| crystal | symmetry | case | method | net magnetic moment μ [μ_B/atom] |
|---|---|---|---|---|
| TiNi | P31m | +1% uniaxial strain along [0001] | GGA-PBEsol | 0.00 |
| MnPtO2 | R-3m | on the lattice of PtCoO2 | r²SCAN | 0.94 |